Simulation summary

crystal & symmetry & method & result \\
\hline
ZrSc$_{6}$Se$_{8}$ & Fm-3m, no. 225 & r2SCAN meta-GGA & mean Sc Bader volume 11.3 Å3; mean Zr Bader volume 15.0 Å3; mean Se Bader volume 29.7 Å3 \\
YInTeO6 & P312 & r2SCAN meta-GGA & mean Y Bader volume 13.1 Å3; mean In Bader volume 11.6 Å3; mean Te Bader volume 8.4 Å3; mean O Bader volume 14.3 Å3 \\
Hf$_{3}$Mg$_{5}$ & P4/mmm, no. 123 & r2SCAN meta-GGA & mean Mg Bader volume 19.4 Å3; mean Hf Bader volume 27.4 Å3 \\
ordered Ba$_{1.5}$Sr$_{0.5}$SiO$_{4}$ & P-3m1, no. 164 & r2SCAN meta-GGA & mean Ba Bader volume 24.4 Å3; mean Sr Bader volume 15.1 Å3; mean Si Bader volume 2.8 Å3; mean O Bader volume 16.3 Å3 \\
Pd$_{4}$Ni$_{3}$V$_{2}$ & C2/m, no. 12 & r2SCAN meta-GGA & mean V Bader volume 9.6 Å3; mean Ni Bader volume 11.7 Å3; mean Pd Bader volume 15.6 Å3 \\
cesium tetramolybdate & P-1, no. 2 & r2SCAN meta-GGA & mean Cs Bader volume 36.4 Å3; mean Mo Bader volume 9.4 Å3; mean O Bader volume 16.4 Å3 \\
Al$_{3}$Rh$_{2}$Sr$_{2}$ & C2/m, no. 12 & r2SCAN meta-GGA & mean Sr Bader volume 20.3 Å3; mean Rh Bader volume 34.0 Å3; mean Al Bader volume 14.7 Å3 \\
ZnCoMn$_{4}$N$_{2}$ & P-6m2, no. 187 & r2SCAN meta-GGA & mean Mn Bader volume 10.3 Å3; mean Co Bader volume 14.4 Å3; mean Zn Bader volume 15.7 Å3; mean N Bader volume 9.6 Å3 \\
C$_{13}$H$_{22}$O$_{3}$ & P2$_{1}$, no. 4 & r2SCAN+rVV10 & mean C Bader volume 7.5 Å3; mean H Bader volume 6.1 Å3; mean O Bader volume 15.4 Å3 \\
Zn$_{3}$Pd$_{2}$Nb & P4/mmm, no. 123 & r2SCAN meta-GGA & mean Nb Bader volume 16.5 Å3; mean Pd Bader volume 16.6 Å3; mean Zn Bader volume 12.6 Å3 \\
La3InGa2 & P4/mmm & r2SCAN meta-GGA & mean La Bader volume 25.3 Å3; mean In Bader volume 34.3 Å3; mean Ga Bader volume 29.5 Å3 \\
Ca$_{5}$Sb$_{3}$ & P6$_{3}$/mcm, no. 193 & r2SCAN+rVV10 & mean Ca Bader volume 16.7 Å3; mean Sb Bader volume 51.9 Å3 \\
Cu2MnSnSe2S2 & C2 & r2SCAN meta-GGA & mean Cu Bader volume 14.6 Å3; mean Mn Bader volume 14.7 Å3; mean Sn Bader volume 20.2 Å3; mean Se Bader volume 29.7 Å3; mean S Bader volume 25.9 Å3 \\
TlTaSBr4 & C2 & r2SCAN+rVV10 & mean Tl Bader volume 31.2 Å3; mean Ta Bader volume 12.4 Å3; mean S Bader volume 28.0 Å3; mean Br Bader volume 33.5 Å3 \\
CuIr$_{2}$Zr$_{3}$ & Cmmm, no. 65 & r2SCAN meta-GGA & mean Zr Bader volume 13.4 Å3; mean Ir Bader volume 24.3 Å3; mean Cu Bader volume 17.2 Å3 \\
Pd$_{5}$Sr$_{6}$ & Immm, no. 71 & r2SCAN meta-GGA & mean Sr Bader volume 21.0 Å3; mean Pd Bader volume 36.3 Å3 \\
Ca3Pd7As4 & C2/m & r2SCAN meta-GGA & mean Ca Bader volume 12.8 Å3; mean Pd Bader volume 19.3 Å3; mean As Bader volume 19.8 Å3 \\
Bi$_{25}$O$_{39}$As & P1, no. 1 & r2SCAN meta-GGA & mean Bi Bader volume 20.7 Å3; mean As Bader volume 7.6 Å3; mean O Bader volume 14.4 Å3 \\
SnAuLaTe$_{3}$ & P2$_{1}$/m, no. 11 & r2SCAN+rVV10 & mean La Bader volume 23.5 Å3; mean Au Bader volume 23.1 Å3; mean Sn Bader volume 24.4 Å3; mean Te Bader volume 38.7 Å3 \\
manganese selenate & Pmn2$_{1}$, no. 31 & r2SCAN+U & mean Mn Bader volume 10.6 Å3; mean Se Bader volume 8.1 Å3; mean O Bader volume 14.3 Å3 \\
SnGeO4 & I41md & r2SCAN meta-GGA & mean Sn Bader volume 9.6 Å3; mean Ge Bader volume 6.3 Å3; mean O Bader volume 12.1 Å3 \\
BiSn$_{3}$Pt$_{4}$Ba$_{2}$ & P-4m2, no. 115 & r2SCAN meta-GGA & mean Ba Bader volume 25.7 Å3; mean Pt Bader volume 27.0 Å3; mean Sn Bader volume 21.5 Å3; mean Bi Bader volume 24.9 Å3 \\
AlSr$_{2}$Ba & P4/mmm, no. 123 & r2SCAN meta-GGA & mean Ba Bader volume 65.6 Å3; mean Sr Bader volume 30.1 Å3; mean Al Bader volume 54.7 Å3 \\
Ga$_{2}$Ru$_{3}$Zr$_{2}$ & C2/m, no. 12 & r2SCAN meta-GGA & mean Zr Bader volume 13.1 Å3; mean Ru Bader volume 19.7 Å3; mean Ga Bader volume 14.5 Å3 \\